Crystal; Space group; Case; Functional; Remark; Result
Sn5InO3F3Br3; No. 1; widely separated impurity pair; DFT-LDA; -; "calculated largest eigenvalue gap in the neighborhood of the Fermi level 1.386 eV; calculated occupied-unoccupied gap 1.386 eV"
In6AsSb5; No. 99; substitutional Sn on the In site (next to 2 In and 8 Sb), 1/12 substitution; HSE06 hybrid DFT; doubtful; mean density of states in a window of roughly ±0.4 eV centred on EF 0.401 states/eV per atom